Computed values

VTaGe (space group Pnma)
functional: vdW-DF2
remark: doubtful: it includes the strain energy of another functional's geometry
E_form: -0.1 eV/atom

Ni2InGa2, (10-10) film, about 11 Å thick (on the ordered crystal's own axes), with Pb for the outermost Ga
functional: MVS
N(E) within ~0.2 eV of EF: 0.515 states/eV per atom

Sn7Ru3 (space group Im-3m), point defect Ag_Sn (7-fold site), 1 in 28
functional: DFT (PBEsol)
remark: doubtful
substitutional energy: 1.8 eV

AsP5 (space group Cm), isolated sheet, 1 layer
functional: rev-vdW-DF2
E_form: 0.1 eV/atom

ordered Ti2Ga0.5Al0.5N (space group P-6m2), (11-20) face, 7.4 Å film
functional: DFT (r2SCAN)
surface energy per unit area: 2.3 J m⁻²

Rh4LaGe2 (space group P42/mnm), neutral point defect V_Rh, 28-atom cell, from the pure elements
functional: r²SCAN+SOC
remark: doubtful: it includes the strain energy of another functional's geometry
defect formation enthalpy ΔHf: 1.9 eV

Co5MnTi4 (space group P4/mmm)
functional: PBEsol+DMFT
largest long-lived d-shell local moment in the paramagnetic state: 3.483 μ_B
max. instantaneous d moment: 3.645 μ_B

NiFe4CuO8 (space group C2/m)
functional: DFT (r2SCAN)
remark: doubtful
maximum local spin moment: 4.096 μ_B

Ga2Ni2LaMg (space group P-3m1), (11-20) face, 6.3 Å film
functional: DFT-LDA
remark: doubtful: it includes the strain energy of another functional's geometry
surface energy per unit area: 1.4 J m⁻²

1T-CrTe2
functional: rev-vdW-DF2
average volume per atom: 25 Å3/atom

B3 BeS, point defect Bi_Be, 1 in 16
functional: TPSS
remark: doubtful: the moment doesn't fit the electron count, so bands are partly filled on this k-mesh
calculated largest energy gap near the Fermi level: 1.761 eV
calculated energy separation between the highest filled and lowest empty states: 0.000 eV
observed: undoped BeS (F-43m): band gap = 5.5 eV

MnNaK2Cl6 (space group I4/m), neutral point defect Cl_i, 30-atom cell, from the pure elements
functional: PET-OMat-S (machine-learned potential)
defect formation enthalpy ΔHf: 0.7 eV

Bi2GaHf6 (space group P-62m), (10-10) face, 13.1 Å film
functional: HSE12s
calculated electronic band gap: 0.0 eV

ordered PdTeSe0.5S0.5, point defect Br_Se in a sheet, 1 in 4
functional: DFT-LDA
remark: doubtful
work function Φ: 6.2 eV

HfSnO4 (space group P-421m)
functional: hybrid DFT (HSE06)
calculated largest energy gap near the Fermi level: 4.483 eV
calculated energy separation between the highest filled and lowest empty states: 4.483 eV

CdSe (space group Fm-3m), point defect Sn_Se, 1 in 16
functional: DFT (r2SCAN)
remark: doubtful: it includes the strain energy of another functional's geometry
substitutional energy: 3.3 eV

In3Rh2La3 (space group P-62m)
functional: HSEsol
calculated electronic band gap: 0.0 eV

pyrite-type PdN2 (space group Pa-3)
functional: hybrid DFT (HSE06)
calculated largest energy gap near the Fermi level: 0.200 eV
calculated energy separation between the highest filled and lowest empty states: 0.200 eV

ordered CdSe0.6Te0.4 (space group I-4m2), (100) face, 8.8 Å film
functional: DFT (PBEsol)
IP: 5.4 eV

Ti3GaC (space group Cmcm)
functional: AM05
remark: doubtful: it includes the strain energy of another functional's geometry
E_form: -0.7 eV/atom

Zn7AgBa2 (space group P-4m2), point defect Al_Zn (site 3 of 5), 1 in 28
functional: r²SCAN+D4
remark: doubtful: it includes the strain energy of another functional's geometry
substitutional energy: -0.2 eV

antarcticite (CaH12O6Cl2), point defect N_O (3-fold site), 1 in 12
functional: r²SCAN+D3(BJ)-ATM
substitutional energy: 4.1 eV

Al2AgLiS4 (space group I-4)
functional: optB88-vdW
average volume per atom: 21 Å3/atom

VTaP2O10 (space group P4mm)
functional: optB88-vdW
remark: doubtful: the cell and its end members may not have kept one structure
enthalpy of mixing ΔH_mix from the P4/nmm end members TaPO5 and VPO5: 15.09 meV/atom